We ran optB88-vdW//rev-vdW-DF2 on *MoOF$_4$ → *MoOF$_3$ + *F over Mo(111) (remark: the same calculation in rev-vdW-DF2 missed its lab check; it probably has a faster way to split) and found that its forward activation barrier from the adsorbed reactant is 0.07 eV and its saddle-point energy with respect to the gaseous reactant is -4.64 eV.

When the acac-release step BHOC(CH$_3$)(CHC(CH$_3$)(O))* ⟶ acac* + BH* at the Ru(0001) surface (acac: acetylacetonate) is calculated with r2SCAN+rVV10//rev-vdW-DF2 (remark: the same calculation in rev-vdW-DF2 missed its lab check), the forward activation barrier from the adsorbed reactant is 1.23 eV.

We ran RPBE//rev-vdW-DF2 on the reaction EtCpH* → (EtCp)* + H* on Rh(211) (EtCpH: 1-ethylcyclopentadiene) and found that its forward activation barrier from the adsorbed reactant is 0.64 eV and its saddle-point energy with respect to the gaseous reactant is -0.65 eV.